Computed values

beta-NaFeO2-type MgSiN$_2$, molybdenum on the magnesium site, sublattice concentration 1/8 | r²SCAN | net μ$_{spin}$ per cell: 2 μB | largest atomic spin magnetic moment: 1.134 μB
BaCeN2 (space group P63/mmc), neutral N interstitial, 32-atom cell | MS1 | net μ$_{spin}$ per cell: 1.001 μB | largest atomic spin magnetic moment: 0.195 μB